Computed values

scalar-relativistic CCSD(T) run on single gas-phase pair of neutral Zn and In atoms, state: lowest found, energy reference: free atoms (remark: not checked against measurements) finished: E_int at R = 0.8 Å = 420.7 eV, E_int at R = 0.9 Å = 267.2 eV, E_int at R = 1 Å = 169.8 eV, E_int at R = 1.1 Å = 106.1 eV, E_int at R = 1.2 Å = 67.00 eV, E_int at R = 1.3 Å = 43.02 eV
scalar-relativistic MP2 run on an isolated pair of neutral O and I atoms, lowest electronic state found, relative to the separate atoms (remark: not checked against measurements) finished: E_int at R = 1.8 Å = -2.188 eV
scalar-relativistic ωB97M-V run on single gas-phase pair of neutral Ge and La atoms, state: lowest found, energy reference: free atoms (remark: not checked against measurements) finished: E_int at R = 1.3 Å = 60.77 eV, E_int at R = 1.4 Å = 40.52 eV, E_int at R = 1.5 Å = 26.45 eV, E_int at R = 1.6 Å = 16.82 eV, E_int at R = 1.8 Å = 5.744 eV, E_int at R = 2 Å = 0.645 eV
scalar-relativistic ωB97M-V run on single gas-phase pair of neutral S and Zn atoms, state: lowest found, energy reference: free atoms (remark: not checked against measurements) finished: E_int at R = 0.5 Å = 932.7 eV, E_int at R = 0.6 Å = 521.4 eV, E_int at R = 0.7 Å = 288.7 eV, E_int at R = 0.8 Å = 166.9 eV, E_int at R = 0.9 Å = 101.4 eV, E_int at R = 1 Å = 63.91 eV
scalar-relativistic PBE0 run on single gas-phase pair of neutral V and Y atoms, state: lowest found, energy reference: free atoms (remark: not checked against measurements) finished: E_int at R = 0.6 Å = 867.8 eV, E_int at R = 0.7 Å = 517.4 eV, E_int at R = 0.8 Å = 308.1 eV, E_int at R = 0.9 Å = 185.8 eV, E_int at R = 1 Å = 116.5 eV, E_int at R = 1.1 Å = 72.65 eV
scalar-relativistic ωB97M-V run on single gas-phase pair of neutral Fe and Y atoms, state: lowest found, energy reference: free atoms (remark: not checked against measurements) finished: E_int at R = 0.25 Å = 10357.7 eV, E_int at R = 0.3 Å = 6841.8 eV, E_int at R = 0.35 Å = 4537.6 eV, E_int at R = 0.4 Å = 3142.4 eV, E_int at R = 0.45 Å = 2257.4 eV, E_int at R = 0.5 Å = 1650.5 eV
scalar-relativistic MP2 run on single gas-phase pair of neutral Nb and W atoms, state: lowest found, energy reference: free atoms (remark: not checked against measurements; lacks spin-orbit coupling, which matters here; less sure, as one determinant describes the pair poorly; far from CCSD(T), as second order isn't enough) finished: E_int at R = 2 Å = -10.38 eV
scalar-relativistic CCSD(T) run on single gas-phase pair of neutral Na and Ga atoms, state: lowest found, energy reference: free atoms (remark: not checked against measurements) finished: E_int at R = 1 Å = 54.81 eV, E_int at R = 1.1 Å = 34.92 eV, E_int at R = 1.2 Å = 23.08 eV, E_int at R = 1.3 Å = 15.79 eV, E_int at R = 1.4 Å = 11.10 eV, E_int at R = 1.5 Å = 7.962 eV
scalar-relativistic CCSD(T) run on single gas-phase pair of neutral Nb and Pd atoms, state: lowest found, energy reference: free atoms (remark: not checked against measurements) finished: E_int at R = 0.45 Å = 3744.0 eV, E_int at R = 0.5 Å = 2726.5 eV, E_int at R = 0.7 Å = 923.7 eV, E_int at R = 0.8 Å = 542.3 eV, E_int at R = 0.9 Å = 318.9 eV, E_int at R = 1 Å = 191.4 eV
scalar-relativistic ωB97M-V run on an isolated pair of neutral Mn and Ni atoms, lowest electronic state found, relative to the separate atoms (remark: not checked against measurements) finished: E_int at R = 1.2 Å = 25.20 eV, E_int at R = 1.3 Å = 15.70 eV, E_int at R = 1.4 Å = 9.687 eV, E_int at R = 1.5 Å = 5.728 eV, E_int at R = 1.6 Å = 3.216 eV, E_int at R = 1.8 Å = 0.755 eV
scalar-relativistic CCSD(T) run on an isolated pair of neutral Ar and Fe atoms, lowest electronic state found, relative to the separate atoms (remark: not checked against measurements) finished: E_int at R = 0.5 Å = 909.6 eV, E_int at R = 0.6 Å = 523.1 eV, E_int at R = 0.7 Å = 290.0 eV, E_int at R = 0.8 Å = 167.2 eV, E_int at R = 0.9 Å = 104.0 eV, E_int at R = 1 Å = 69.22 eV
scalar-relativistic ωB97M-V run on an isolated pair of neutral Se and Pb atoms, lowest electronic state found, relative to the separate atoms (remark: not checked against measurements) finished: E_int at R = 0.8 Å = 629.2 eV, E_int at R = 0.9 Å = 386.8 eV, E_int at R = 1 Å = 240.6 eV